First-principles data

1. ZnAg$_{2}$SiSeS$_{3}$ (Cm): r2SCAN+rVV10 net magnetic moment 0.00 μB/atom
2. Tc$_{3}$Y$_{2}$Si$_{4}$ (P2$_{1}$/c): r2SCAN net magnetic moment 0.00 μB/atom
3. Mo$_{3}$Nb (Fm$\bar{3}$m): r2SCAN net magnetic moment 0.00 μB/atom
4. AlCuTeSe (Cc): HSE06+D3 net magnetic moment 0.00 μB/atom
5. AlInZnO$_{4}$ (Cmcm): r2SCANh net magnetic moment 0.00 μB/atom
6. In$_{8}$NiCa$_{2}$ (P4/mmm): r2SCAN net magnetic moment 0.00 μB/atom
7. Hg$_{2}$CuBSe$_{4}$ (I$\bar{4}$): HSE06 net magnetic moment 0.00 μB/atom
8. Hf2Al3 (Fdd2): r2SCAN net magnetic moment 0.00 μB/atom